Compound  Case  Theory  Remark  Quadrupole coupling C_Q of ¹¹⁵In [MHz]
amorphous InGaZnO₄  In atom (bonded to 5 O; 2.06 Å from the defect) at an O vacancy (charge +2; the missing O was bonded to 1 In, 1 Ga and 1 Zn; nearest metals In at 2.1 Å, Ga at 2.3 Å, Zn at 2.4 Å, In at 3.0 Å and In at 3.4 Å)  HSE06 on r2SCAN geometries  such values missed their lab check, which had only other elements; a learned potential made the glass  -79